Simulation summary

At the VASP (r2SCAN) with the Fermi model level, 60 nm of P-doped Ge (2×10²⁰ cm⁻³) on Ga-doped Ge (1×10¹⁶ cm⁻³) annealed at 600 °C for 10000 s shows an electrically active surface concentration of 2.56 10¹⁹ cm⁻³.
At the r2SCAN solubility by mass action in a pair-diffusion simulation level, 40-nm-thick silicon with 6×10²⁰ P atoms/cm³ on a wafer with 1×10¹⁸ B atoms/cm³ following heat treatment at 1150 °C for 0.001 s shows an electrically active surface concentration of 25.1 10¹⁹ cm⁻³.
According to r2SCAN solubilities by mass action, with pair-diffusion equations, 60-nm-thick germanium film containing 1×10²⁰ arsenic atoms/cm³ on a wafer with 1×10¹⁷ gallium atoms/cm³ after heat treatment at 700 °C for 0.004 seconds has an electrically active surface concentration of 1.85 10¹⁹ cm⁻³.